First-principles data

Q: What does SevenNet-0 (machine-learned potential) give for Y4ON (space group F222)?
A: The formation energy referenced to the I41/amd phases of Y2O and Y2N is 24.50 meV per atom.

Q: What does optPBE-vdW give for Y8ON3 (space group C222, no. 21) (remark: doubtful: it includes the strain energy of another functional's geometry)?
A: The formation energy referenced to the I41/amd phases of Y2O and Y2N is -12.39 meV per atom.